At the r²SCAN+rVV10 level, Be-substituted polar orthorhombic Hf0.5Zr0.5O2 with Be on 3.12% of cation sites and 1.56% of the O sites vacant to compensate it ((111) film at -2% biaxial strain, one quasi-random Zr16Hf15BeO63 cell, single domain, axis 1 the long one and 3 along the polarization as counted from fluorite) (remark: not checked against measurements) shows an elastic stiffness constant C11 of 408 GPa, an elastic stiffness constant C22 of 398 GPa, an elastic stiffness constant C33 of 384 GPa, an elastic stiffness constant C23 of 137 GPa, an elastic stiffness constant C13 of 130 GPa and an elastic stiffness constant C12 of 166 GPa. According to PBEsol, polar orthorhombic (Pca21) Hf0.5Zr0.5O2 with Mg on 3.12% of the cation sites and compensating vacancies on 1.56% of the O sites ((001) film at +1% biaxial strain, one quasi-random Zr16Hf15MgO63 cell, single domain, axis 1 the long one and 3 along the polarization as counted from fluorite) (remark: not checked against measurements) has an elastic stiffness constant C11 of 313 GPa, an elastic stiffness constant C22 of 363 GPa, an elastic stiffness constant C33 of 357 GPa, an elastic stiffness constant C23 of 116 GPa, an elastic stiffness constant C13 of 95 GPa and an elastic stiffness constant C12 of 112 GPa. According to r²SCAN+rVV10, polar orthorhombic (Pca21) Hf0.5Zr0.5O2 with Al on 3.12% of the cation sites and Ta on 3.12% of the cation sites (stress-free, one quasi-random Hf15Zr15AlTaO64 cell, single domain, axis 1 the long one and 3 along the polarization as counted from fluorite) (remark: not checked against measurements) has an elastic stiffness constant C11 of 366 GPa, an elastic stiffness constant C22 of 397 GPa, an elastic stiffness constant C33 of 391 GPa, an elastic stiffness constant C23 of 129 GPa, an elastic stiffness constant C13 of 106 GPa and an elastic stiffness constant C12 of 139 GPa. According to r²SCAN+rVV10, polar orthorhombic Hf0.5Zr0.5O2 (space group 29) with a cation-site Ti fraction of 6.25% ((111) film at -3% biaxial strain, one quasi-random Hf15Zr15Ti2O64 cell, single domain, axis 1 the long one and 3 along the polarization as counted from fluorite) (remark: not checked against measurements) has an elastic stiffness constant C11 of 456 GPa, an elastic stiffness constant C22 of 418 GPa, an elastic stiffness constant C33 of 380 GPa, an elastic stiffness constant C23 of 137 GPa, an elastic stiffness constant C13 of 142 GPa and an elastic stiffness constant C12 of 193 GPa. According to PBEsol, wurtzite-structure GaN with 33.3% of its cation sites occupied by Lu ((0001) film at 0% biaxial strain, one quasi-random Ga32Lu16N48 cell, single domain) (remark: not checked against measurements) has an elastic stiffness constant C11 of 249 GPa, an elastic stiffness constant C12 of 128 GPa, an elastic stiffness constant C13 of 116 GPa, an elastic stiffness constant C33 of 213 GPa and an elastic stiffness constant C44 of 67 GPa. At the LDA level, wurtzite-structure AlN with 33.3% of its cation sites occupied by La ((0001) film at +2% biaxial strain, one quasi-random Al32La16N48 cell, single domain) (remark: not checked against measurements) shows an elastic stiffness constant C11 of 182 GPa, an elastic stiffness constant C12 of 103 GPa, an elastic stiffness constant C13 of 102 GPa, an elastic stiffness constant C33 of 223 GPa and an elastic stiffness constant C44 of 47 GPa. At the r²SCAN+rVV10 level, Si-doped polar orthorhombic (Pca2_1) HfO2 with Si on 6.25% of the cation sites and uncompensated vacancies on 1.56% of the O sites (stress-free, one quasi-random Hf30Si2O63 cell, single domain, axis 1 the long one and 3 along the polarization as counted from fluorite) (remark: not checked against measurements) shows an elastic stiffness constant C11 of 337 GPa, an elastic stiffness constant C22 of 392 GPa, an elastic stiffness constant C33 of 385 GPa, an elastic stiffness constant C23 of 137 GPa, an elastic stiffness constant C13 of 100 GPa and an elastic stiffness constant C12 of 135 GPa. According to PBEsol, (Mg, Ti)-codoped w-GaN with Mg on 16.7% and Ti on 16.7% of cation sites ((0001) film at -2% biaxial strain, one quasi-random Ga32Mg8Ti8N48 cell, single domain) (remark: not checked against measurements) has an elastic stiffness constant C11 of 308 GPa, an elastic stiffness constant C12 of 147 GPa, an elastic stiffness constant C13 of 114 GPa, an elastic stiffness constant C33 of 318 GPa and an elastic stiffness constant C44 of 68 GPa. According to PBEsol, polar orthorhombic ZrO2 (space group 29) with a cation-site Ti fraction of 6.25% ((111) film at -1% biaxial strain, one quasi-random Zr30Ti2O64 cell, single domain, axis 1 the long one and 3 along the polarization as counted from fluorite) (remark: not checked against measurements) has an elastic stiffness constant C11 of 370 GPa, an elastic stiffness constant C22 of 373 GPa, an elastic stiffness constant C33 of 357 GPa, an elastic stiffness constant C23 of 123 GPa, an elastic stiffness constant C13 of 111 GPa and an elastic stiffness constant C12 of 148 GPa. At the PBEsol level, polar orthorhombic (Pca21) HfO2 ((011) film at -1% biaxial strain, single domain, axis 1 the long one and 3 along the polarization as counted from fluorite) (remark: not checked against measurements) shows an elastic stiffness constant C11 of 427 GPa, an elastic stiffness constant C22 of 416 GPa, an elastic stiffness constant C33 of 399 GPa, an elastic stiffness constant C23 of 140 GPa, an elastic stiffness constant C13 of 134 GPa and an elastic stiffness constant C12 of 172 GPa. At the PBEsol level, Sb-substituted polar orthorhombic Hf0.5Zr0.5O2 with Sb on 6.25% of cation sites and 1.56% of the O sites vacant to compensate it (stress-free, one quasi-random Hf15Zr15Sb2O63 cell, single domain, axis 1 the long one and 3 along the polarization as counted from fluorite) (remark: not checked against measurements) shows an elastic stiffness constant C11 of 348 GPa, an elastic stiffness constant C22 of 351 GPa, an elastic stiffness constant C33 of 347 GPa, an elastic stiffness constant C23 of 117 GPa, an elastic stiffness constant C13 of 109 GPa and an elastic stiffness constant C12 of 139 GPa. At the HSE06 level, polar orthorhombic (Pca21) HfO2 with Al on 3.12% of the cation sites and Nb on 3.12% of the cation sites (stress-free, one quasi-random Hf30AlNbO64 cell, single domain, axis 1 the long one and 3 along the polarization as counted from fluorite) (remark: not checked against measurements) shows an elastic stiffness constant C11 of 339 GPa, an elastic stiffness constant C22 of 412 GPa, an elastic stiffness constant C33 of 411 GPa, an elastic stiffness constant C23 of 130 GPa, an elastic stiffness constant C13 of 93 GPa and an elastic stiffness constant C12 of 127 GPa. At the PBEsol level, polar orthorhombic (Pca21) ZrO2 with N on 3.12% of the anion sites and compensating vacancies on 1.56% of the O sites ((111) film at -2% biaxial strain, Zr32O61N2 cell, single domain, axis 1 the long one and 3 along the polarization as counted from fluorite) (remark: not checked against measurements) shows an elastic stiffness constant C11 of 400 GPa, an elastic stiffness constant C22 of 391 GPa, an elastic stiffness constant C33 of 383 GPa, an elastic stiffness constant C23 of 141 GPa, an elastic stiffness constant C13 of 136 GPa and an elastic stiffness constant C12 of 173 GPa. According to HSE06, polar orthorhombic (Pca21) ZrO2 with Sc on 6.25% of the cation sites and V on 6.25% of the cation sites (stress-free, one quasi-random Zr28Sc2V2O64 cell, single domain, axis 1 the long one and 3 along the polarization as counted from fluorite) (remark: not checked against measurements; the polar phase is strongly distorted) has an elastic stiffness constant C11 of 253 GPa, an elastic stiffness constant C22 of 369 GPa, an elastic stiffness constant C33 of 379 GPa, an elastic stiffness constant C23 of 129 GPa, an elastic stiffness constant C13 of 76 GPa and an elastic stiffness constant C12 of 103 GPa. According to HSE06, polar orthorhombic (Pca21) Hf0.5Zr0.5O2 with N on 1.56% of the anion sites and F on 1.56% of the anion sites (stress-free, one quasi-random Hf16Zr16O62NF cell, single domain, axis 1 the long one and 3 along the polarization as counted from fluorite) (remark: not checked against measurements) has an elastic stiffness constant C11 of 370 GPa, an elastic stiffness constant C22 of 412 GPa, an elastic stiffness constant C33 of 409 GPa, an elastic stiffness constant C23 of 133 GPa, an elastic stiffness constant C13 of 105 GPa and an elastic stiffness constant C12 of 141 GPa. At the r²SCAN+rVV10 level, wurtzite Al0.67Sc0.33N carrying Ca on the cation sublattice at 4.17% site occupancy and O on the anion sublattice at 4.17% site occupancy (stress-free, one quasi-random Al30Sc16Ca2N46O2 cell, single domain) (remark: not checked against measurements) shows an elastic stiffness constant C11 of 296 GPa, an elastic stiffness constant C12 of 155 GPa, an elastic stiffness constant C13 of 132 GPa, an elastic stiffness constant C33 of 183 GPa and an elastic stiffness constant C44 of 103 GPa. According to r²SCAN+rVV10, Sr-substituted polar orthorhombic HfO2 with Sr on 3.12% of cation sites and 1.56% of the O sites vacant to compensate it ((111) film at -3% biaxial strain, one quasi-random Hf31SrO63 cell, single domain, axis 1 the long one and 3 along the polarization as counted from fluorite) (remark: not checked against measurements) has an elastic stiffness constant C11 of 450 GPa, an elastic stiffness constant C22 of 403 GPa, an elastic stiffness constant C33 of 378 GPa, an elastic stiffness constant C23 of 133 GPa, an elastic stiffness constant C13 of 144 GPa and an elastic stiffness constant C12 of 187 GPa. According to PBEsol, polar orthorhombic (Pca21) Hf0.5Zr0.5O2 with Ba on 6.25% of the cation sites and Ta on 12.5% of the cation sites (stress-free, one quasi-random Hf13Zr13Ta4Ba2O64 cell, single domain, axis 1 the long one and 3 along the polarization as counted from fluorite) (remark: not checked against measurements) has an elastic stiffness constant C11 of 312 GPa, an elastic stiffness constant C22 of 331 GPa, an elastic stiffness constant C33 of 317 GPa, an elastic stiffness constant C23 of 111 GPa, an elastic stiffness constant C13 of 95 GPa and an elastic stiffness constant C12 of 125 GPa. At the r²SCAN+rVV10 level, (Sr, Zr)-codoped w-AlN with Sr on 12.5% and Zr on 12.5% of cation sites (stress-free, one quasi-random Al36Sr6Zr6N48 cell, single domain) (remark: not checked against measurements) shows an elastic stiffness constant C11 of 276 GPa, an elastic stiffness constant C12 of 126 GPa, an elastic stiffness constant C13 of 108 GPa, an elastic stiffness constant C33 of 258 GPa and an elastic stiffness constant C44 of 79 GPa. At the r2SCAN level, polar orthorhombic (Pca21) Hf0.75Zr0.25O2 (stress-free, one quasi-random Hf24Zr8O64 cell, single domain, axis 1 the long one and 3 along the polarization as counted from fluorite) (remark: not checked against measurements) shows an elastic stiffness constant C11 of 382 GPa, an elastic stiffness constant C22 of 411 GPa, an elastic stiffness constant C33 of 403 GPa, an elastic stiffness constant C23 of 132 GPa, an elastic stiffness constant C13 of 110 GPa and an elastic stiffness constant C12 of 146 GPa. According to PBEsol, hexagonal wurtzite Al0.75Sc0.25N with 2.08% anion-site P doping (stress-free, one quasi-random Al36Sc12PN47 cell, single domain) (remark: not checked against measurements) has an elastic stiffness constant C11 of 306 GPa, an elastic stiffness constant C12 of 146 GPa, an elastic stiffness constant C13 of 123 GPa, an elastic stiffness constant C33 of 226 GPa and an elastic stiffness constant C44 of 96 GPa. According to r²SCAN+rVV10, orthorhombic Pca2_1 Hf0.5Zr0.5O2 with Y and Sc on 3.12% and 3.12% of the cation sites and compensating V_O on 1.56% of the O sites (stress-free, one quasi-random Hf15Zr15YScO63 cell, single domain, axis 1 the long one and 3 along the polarization as counted from fluorite) (remark: not checked against measurements) has an elastic stiffness constant C11 of 378 GPa, an elastic stiffness constant C22 of 390 GPa, an elastic stiffness constant C33 of 387 GPa, an elastic stiffness constant C23 of 130 GPa, an elastic stiffness constant C13 of 117 GPa and an elastic stiffness constant C12 of 151 GPa. According to PBEsol, hexagonal wurtzite Al0.83Sc0.17N with compensating cation and N vacancies at sublattice site fractions of 2.08% and 2.08% respectively (stress-free, one quasi-random Al39Sc8N47 cell, single domain) has an elastic stiffness constant C11 of 304 GPa, an elastic stiffness constant C12 of 137 GPa, an elastic stiffness constant C13 of 111 GPa, an elastic stiffness constant C33 of 223 GPa and an elastic stiffness constant C44 of 93 GPa. At the r²SCAN+rVV10 level, Sc-substituted polar orthorhombic ZrO2 with Sc on 6.25% of cation sites and 1.56% of the O sites vacant to compensate it ((001) film at +2% biaxial strain, one quasi-random Zr30Sc2O63 cell, single domain, axis 1 the long one and 3 along the polarization as counted from fluorite) (remark: not checked against measurements) shows an elastic stiffness constant C11 of 253 GPa, an elastic stiffness constant C22 of 352 GPa, an elastic stiffness constant C33 of 344 GPa, an elastic stiffness constant C23 of 107 GPa, an elastic stiffness constant C13 of 74 GPa and an elastic stiffness constant C12 of 76 GPa. According to HSE06, wurtzite GaN with Hf on 12.5% of the cation sites and compensating vacancies on 4.17% of the cation sites (stress-free, one quasi-random Ga40Hf6N48 cell, single domain) (remark: not checked against measurements) has an elastic stiffness constant C11 of 308 GPa, an elastic stiffness constant C12 of 130 GPa, an elastic stiffness constant C13 of 101 GPa, an elastic stiffness constant C33 of 291 GPa and an elastic stiffness constant C44 of 87 GPa. According to r2SCAN, polar orthorhombic (Pca21) Hf0.5Zr0.5O2 ((001) film at -3% biaxial strain, one quasi-random Hf16Zr16O64 cell, single domain, axis 1 the long one and 3 along the polarization as counted from fluorite) (remark: not checked against measurements) has an elastic stiffness constant C11 of 485 GPa, an elastic stiffness constant C22 of 411 GPa, an elastic stiffness constant C33 of 439 GPa, an elastic stiffness constant C23 of 165 GPa, an elastic stiffness constant C13 of 149 GPa and an elastic stiffness constant C12 of 220 GPa. According to PBEsol, ZrO2 (polar orthorhombic, Pca2_1) with Ca on 3.12% of cation sites and O-site vacancies of which 1.56% of O sites are compensating and 3.12% uncompensated (stress-free, one quasi-random Zr31CaO61 cell, single domain, axis 1 the long one and 3 along the polarization as counted from fluorite) (remark: not checked against measurements) has an elastic stiffness constant C11 of 339 GPa, an elastic stiffness constant C22 of 347 GPa, an elastic stiffness constant C33 of 337 GPa, an elastic stiffness constant C23 of 121 GPa, an elastic stiffness constant C13 of 115 GPa and an elastic stiffness constant C12 of 142 GPa. At the r²SCAN+rVV10 level, Ca-substituted polar orthorhombic Hf0.5Zr0.5O2 with Ca on 6.25% of cation sites and 3.12% of the O sites vacant to compensate it ((001) film at -2% biaxial strain, one quasi-random Hf15Zr15Ca2O62 cell, single domain, axis 1 the long one and 3 along the polarization as counted from fluorite) (remark: not checked against measurements) shows an elastic stiffness constant C11 of 402 GPa, an elastic stiffness constant C22 of 374 GPa, an elastic stiffness constant C33 of 407 GPa, an elastic stiffness constant C23 of 146 GPa, an elastic stiffness constant C13 of 142 GPa and an elastic stiffness constant C12 of 196 GPa. At the HSE06 level, wurtzite AlN with Mg on 8.33% of the cation sites and Zr on 8.33% of the cation sites (stress-free, one quasi-random Al40Mg4Zr4N48 cell, single domain) (remark: not checked against measurements) shows an elastic stiffness constant C11 of 354 GPa, an elastic stiffness constant C12 of 142 GPa, an elastic stiffness constant C13 of 117 GPa, an elastic stiffness constant C33 of 300 GPa and an elastic stiffness constant C44 of 109 GPa. At the r2SCAN level, polar orthorhombic (Pca21) HfO2 with W on 6.25% of the cation sites and compensating vacancies on 3.12% of the cation sites (stress-free, one quasi-random Hf29W2O64 cell, single domain, axis 1 the long one and 3 along the polarization as counted from fluorite) (remark: not checked against measurements) shows an elastic stiffness constant C11 of 285 GPa, an elastic stiffness constant C22 of 358 GPa, an elastic stiffness constant C33 of 354 GPa, an elastic stiffness constant C23 of 107 GPa, an elastic stiffness constant C13 of 71 GPa and an elastic stiffness constant C12 of 102 GPa. According to r²SCAN+rVV10, wurtzite-structure GaN with 8.33% of its cation sites occupied by Yb (stress-free, one quasi-random Ga44Yb4N48 cell, single domain) (remark: not checked against measurements) has an elastic stiffness constant C11 of 328 GPa, an elastic stiffness constant C12 of 137 GPa, an elastic stiffness constant C13 of 110 GPa, an elastic stiffness constant C33 of 338 GPa and an elastic stiffness constant C44 of 88 GPa. At the r2SCAN level, Mn-substituted polar orthorhombic ZrO2 with Mn on 3.12% of cation sites and 1.56% of the O sites vacant to compensate it (stress-free, one quasi-random Zr31MnO63 cell, single domain, axis 1 the long one and 3 along the polarization as counted from fluorite) (remark: not checked against measurements) shows an elastic stiffness constant C11 of 339 GPa, an elastic stiffness constant C22 of 371 GPa, an elastic stiffness constant C33 of 373 GPa, an elastic stiffness constant C23 of 124 GPa, an elastic stiffness constant C13 of 102 GPa and an elastic stiffness constant C12 of 130 GPa.